## 4H-SiC, iron at the silicon position (Fe_Si), 4H, Si(h) site, charge state +2, 2 unpaired electrons, free-carrier scattering neglected, defect concentration 1×10²⁰ cm⁻³
PBEsol (partly with r²SCAN force constants) + T-matrix and Boltzmann transport results
remark: the same calculation in r2SCAN missed its lab check on dopants that give free carriers; leaves out scattering by the defect's spin or reorientation; from a small supercell, whose images affect the defect strongly; sensitive to a small gap between the defect's levels
mean phonon-defect scattering rate from the mass change alone (2 THz): 0.088 ns⁻¹
mean phonon-defect scattering rate from the mass change alone (3 THz): 0.53 ns⁻¹
mean phonon-defect scattering rate from the mass change alone (4 THz): 2.2 ns⁻¹
mean phonon-defect scattering rate from the mass change alone (6 THz): 30 ns⁻¹
mean phonon-defect scattering rate from the mass change alone (8 THz): 84 ns⁻¹
mean phonon-defect scattering rate from the mass change alone (12 THz): 40 ns⁻¹

## diamond-cubic Ge in #227, substitutional iodine dopant (I_Ge), q = +1, defect density 1×10²⁰ cm⁻³, without phonon-carrier scattering
PBEsol (partly with r²SCAN force constants) + T-matrix and Boltzmann transport results
remark: the same calculation in r2SCAN missed its lab check on dopants that give free carriers; rough, as its electronic state depends on the k-points; the host's gap nearly or wholly closes in this functional; the force constants are rough
mean phonon-defect scattering rate from the mass change alone (0.5 THz): 0.0082 ns⁻¹
mean phonon-defect scattering rate from the mass change alone (1 THz): 0.18 ns⁻¹
mean phonon-defect scattering rate from the mass change alone (1.5 THz): 2.5 ns⁻¹
mean phonon-defect scattering rate from the mass change alone (2 THz): 16 ns⁻¹
mean phonon-defect scattering rate from the mass change alone (3 THz): 9.2 ns⁻¹
mean phonon-defect scattering rate from the mass change alone (4 THz): 3.9 ns⁻¹

## α-Ga₂O₃ in #167, chlorine at the oxygen position (Cl_O), q = +1, defect density 1×10²⁰ cm⁻³, without phonon-carrier scattering
r²SCAN + T-matrix and Boltzmann transport results
remark: this method missed its lab check on dopants that give free carriers
mean phonon-defect scattering rate from the mass change alone (1.5 THz): 0.017 ns⁻¹
mean phonon-defect scattering rate from the mass change alone (2 THz): 0.055 ns⁻¹
mean phonon-defect scattering rate from the mass change alone (3 THz): 0.28 ns⁻¹
mean phonon-defect scattering rate from the mass change alone (4 THz): 0.74 ns⁻¹
mean phonon-defect scattering rate from the mass change alone (6 THz): 0.96 ns⁻¹
mean phonon-defect scattering rate from the mass change alone (8 THz): 10 ns⁻¹

## zinc-blende GaSb in F-43m, Er on Ga's site, neutral, Er relaxed off the site, like an interstitial beside a vacancy, 1e20 defects/cm³
r²SCAN + T-matrix and Boltzmann transport results
remark: this method missed its lab check
mean phonon-defect scattering rate from the mass change alone (0.5 THz): 0.041 ns⁻¹
mean phonon-defect scattering rate from the mass change alone (1 THz): 1.5 ns⁻¹
mean phonon-defect scattering rate from the mass change alone (1.5 THz): 31 ns⁻¹
mean phonon-defect scattering rate from the mass change alone (2 THz): 16 ns⁻¹
mean phonon-defect scattering rate from the mass change alone (3 THz): 2.9 ns⁻¹

## monoclinic HfO₂ in #14, phosphorus at the oxygen position (P_O), 3-fold O site, q = -1, relaxed with P off-center, no phonon–carrier scattering, defect density 1e20 cm⁻³
r²SCAN + T-matrix and Boltzmann transport results
remark: this method missed its lab check on dopants that give free carriers; the host's anharmonic force constants fit less well than usual
mean phonon-defect scattering rate from the mass change alone (1.5 THz): 0.0093 ns⁻¹
mean phonon-defect scattering rate from the mass change alone (2 THz): 0.029 ns⁻¹
mean phonon-defect scattering rate from the mass change alone (3 THz): 0.22 ns⁻¹
mean phonon-defect scattering rate from the mass change alone (4 THz): 2.1 ns⁻¹
mean phonon-defect scattering rate from the mass change alone (6 THz): 14 ns⁻¹
mean phonon-defect scattering rate from the mass change alone (8 THz): 27 ns⁻¹

## zinc-blende AlAs in F-43m, Ni on Al's site, neutral, 3 unpaired electrons, 1e20 defects/cm³
PBEsol (partly with r²SCAN force constants) + T-matrix and Boltzmann transport results
remark: the same calculation in r2SCAN missed its lab check; leaves out scattering by the defect's spin or reorientation
mean phonon-defect scattering rate from the mass change alone (0.5 THz): 0.0036 ns⁻¹
mean phonon-defect scattering rate from the mass change alone (1 THz): 0.073 ns⁻¹
mean phonon-defect scattering rate from the mass change alone (1.5 THz): 0.58 ns⁻¹
mean phonon-defect scattering rate from the mass change alone (2 THz): 4.8 ns⁻¹
mean phonon-defect scattering rate from the mass change alone (3 THz): 11 ns⁻¹
mean phonon-defect scattering rate from the mass change alone (4 THz): 8.0 ns⁻¹

## MgO in #225, rhenium at the magnesium position (Re_Mg), q = -1, defect density 1×10²⁰ cm⁻³, without phonon-carrier scattering
PBEsol (partly with r²SCAN force constants) + T-matrix and Boltzmann transport results
remark: the same calculation in r2SCAN missed its lab check on dopants that give free carriers
mean phonon-defect scattering rate from the mass change alone (2 THz): 12 ns⁻¹
mean phonon-defect scattering rate from the mass change alone (3 THz): 500 ns⁻¹
mean phonon-defect scattering rate from the mass change alone (4 THz): 170 ns⁻¹
mean phonon-defect scattering rate from the mass change alone (6 THz): 45 ns⁻¹
mean phonon-defect scattering rate from the mass change alone (8 THz): 25 ns⁻¹
mean phonon-defect scattering rate from the mass change alone (12 THz): 20 ns⁻¹

## alpha-Al2O3 in R-3c, C on O's site, neutral, 2 unpaired electrons, 1e20 defects/cm³
HSE06 (partly with r²SCAN force constants) + T-matrix and Boltzmann transport results
remark: the same calculation in r2SCAN missed its lab check; leaves out scattering by the defect's spin or reorientation
mean phonon-defect scattering rate from the mass change alone (2 THz): 0.0015 ns⁻¹
mean phonon-defect scattering rate from the mass change alone (3 THz): 0.0075 ns⁻¹
mean phonon-defect scattering rate from the mass change alone (4 THz): 0.023 ns⁻¹
mean phonon-defect scattering rate from the mass change alone (6 THz): 0.12 ns⁻¹
mean phonon-defect scattering rate from the mass change alone (8 THz): 0.26 ns⁻¹
mean phonon-defect scattering rate from the mass change alone (12 THz): 5.7 ns⁻¹

## B3 AlSb, iron at the aluminum position (Fe_Al), defect conc. 1E20/cm3, q = -1, 4 unpaired e⁻, excl. free-carrier scattering
r²SCAN + T-matrix and Boltzmann transport results
remark: this method missed its lab check on dopants that give free carriers; leaves out scattering by the defect's spin or reorientation
mean phonon-defect scattering rate from the mass change alone (0.5 THz): 0.0039 ns⁻¹
mean phonon-defect scattering rate from the mass change alone (1 THz): 0.086 ns⁻¹
mean phonon-defect scattering rate from the mass change alone (1.5 THz): 1.1 ns⁻¹
mean phonon-defect scattering rate from the mass change alone (2 THz): 4.9 ns⁻¹
mean phonon-defect scattering rate from the mass change alone (3 THz): 3.5 ns⁻¹

## wurtzite ZnO in #186, gold at the zinc position (Au_Zn), defect charge +1, Au in a relaxed off-site position, scattering by free carriers excluded, 1e20 defects per cm³
r²SCAN + T-matrix and Boltzmann transport results
remark: this method missed its lab check on dopants that give free carriers; sensitive to a small gap between the defect's levels
mean phonon-defect scattering rate from the mass change alone (1.5 THz): 10 ns⁻¹
mean phonon-defect scattering rate from the mass change alone (2 THz): 85 ns⁻¹
mean phonon-defect scattering rate from the mass change alone (3 THz): 29 ns⁻¹
mean phonon-defect scattering rate from the mass change alone (4 THz): 26 ns⁻¹

## B3 AlP, iron at the aluminum position (Fe_Al), defect conc. 1E20/cm³, zero charge, 5 unpaired e⁻
HSE06 (partly with r²SCAN force constants) + T-matrix and Boltzmann transport results
remark: the same calculation in r2SCAN missed its lab check; leaves out scattering by the defect's spin or reorientation
mean phonon-defect scattering rate from the mass change alone (1 THz): 0.042 ns⁻¹
mean phonon-defect scattering rate from the mass change alone (1.5 THz): 0.26 ns⁻¹
mean phonon-defect scattering rate from the mass change alone (2 THz): 1.1 ns⁻¹
mean phonon-defect scattering rate from the mass change alone (3 THz): 18 ns⁻¹
mean phonon-defect scattering rate from the mass change alone (4 THz): 46 ns⁻¹
mean phonon-defect scattering rate from the mass change alone (6 THz): 25 ns⁻¹

## ZnInGaO₄ in #160, silver at the indium position (Ag_In), 1×10²⁰ neutral defects per cm³, each with 2 unpaired electrons, host modeled as ordered
HSE06 (partly with r²SCAN force constants) + T-matrix and Boltzmann transport results
remark: the same calculation in r2SCAN missed its lab check; leaves out scattering by the defect's spin or reorientation; the change in the bonds probably reaches beyond the atoms calculated; the real, disordered material conducts heat much less well
mean phonon-defect scattering rate from the mass change alone (0.5 THz): 5.5e-05 ns⁻¹
mean phonon-defect scattering rate from the mass change alone (1 THz): 0.00090 ns⁻¹
mean phonon-defect scattering rate from the mass change alone (1.5 THz): 0.0051 ns⁻¹
mean phonon-defect scattering rate from the mass change alone (2 THz): 0.015 ns⁻¹
mean phonon-defect scattering rate from the mass change alone (3 THz): 2.4 ns⁻¹
mean phonon-defect scattering rate from the mass change alone (4 THz): 0.40 ns⁻¹

## cubic ZnSe, arsenic at the selenium position (As_Se), q = -1, defect density 1×10²⁰ cm⁻³, without phonon-carrier scattering
PBEsol (partly with r²SCAN force constants) + T-matrix and Boltzmann transport results
remark: the same calculation in r2SCAN missed its lab check on dopants that give free carriers; the change in the bonds probably reaches beyond the atoms calculated
mean phonon-defect scattering rate from the mass change alone (0.5 THz): 7.5e-05 ns⁻¹
mean phonon-defect scattering rate from the mass change alone (1 THz): 0.0016 ns⁻¹
mean phonon-defect scattering rate from the mass change alone (1.5 THz): 0.015 ns⁻¹
mean phonon-defect scattering rate from the mass change alone (2 THz): 0.068 ns⁻¹
mean phonon-defect scattering rate from the mass change alone (3 THz): 0.040 ns⁻¹

## zinc-blende Ge₀.₅Si₀.₅, sodium at the silicon position (Na_Si), ordered approximant, 1×10²⁶ neutral defects/m³, unpaired electrons per defect: 1
HSE06 (partly with r²SCAN force constants) + T-matrix and Boltzmann transport results
remark: the same calculation in r2SCAN missed its lab check; leaves out scattering by the defect's spin or reorientation; the change in the bonds probably reaches beyond the atoms calculated; rough, as its spin state depends on the k-points; the real, disordered material conducts heat much less well; rough, as an atom is too loosely held to be harmonic
mean phonon-defect scattering rate from the mass change alone (0.5 THz): 4.6e-05 ns⁻¹
mean phonon-defect scattering rate from the mass change alone (1 THz): 0.00077 ns⁻¹
mean phonon-defect scattering rate from the mass change alone (1.5 THz): 0.0043 ns⁻¹
mean phonon-defect scattering rate from the mass change alone (2 THz): 0.017 ns⁻¹
mean phonon-defect scattering rate from the mass change alone (3 THz): 0.21 ns⁻¹
mean phonon-defect scattering rate from the mass change alone (4 THz): 0.27 ns⁻¹

## ZB InAs, gold at the indium position (Au_In), defect conc. 1E20/cm³, zero charge, 2 unpaired e⁻
HSE06 (partly with r²SCAN force constants) + T-matrix and Boltzmann transport results
remark: the same calculation in r2SCAN missed its lab check; leaves out scattering by the defect's spin or reorientation; from a small supercell, whose images affect the defect strongly
mean phonon-defect scattering rate from the mass change alone (0.5 THz): 0.032 ns⁻¹
mean phonon-defect scattering rate from the mass change alone (1 THz): 1.3 ns⁻¹
mean phonon-defect scattering rate from the mass change alone (1.5 THz): 25 ns⁻¹
mean phonon-defect scattering rate from the mass change alone (2 THz): 10 ns⁻¹

## m-ZrO₂, iron at the zirconium position (Fe_Zr), defect conc. 1E20/cm3, q = -1, 5 unpaired e⁻, excl. free-carrier scattering
r²SCAN + T-matrix and Boltzmann transport results
remark: this method missed its lab check on dopants that give free carriers; leaves out scattering by the defect's spin or reorientation; the host's anharmonic force constants fit less well than usual
mean phonon-defect scattering rate from the mass change alone (1.5 THz): 0.074 ns⁻¹
mean phonon-defect scattering rate from the mass change alone (2 THz): 0.23 ns⁻¹
mean phonon-defect scattering rate from the mass change alone (3 THz): 1.5 ns⁻¹
mean phonon-defect scattering rate from the mass change alone (4 THz): 5.1 ns⁻¹
mean phonon-defect scattering rate from the mass change alone (6 THz): 21 ns⁻¹
mean phonon-defect scattering rate from the mass change alone (8 THz): 23 ns⁻¹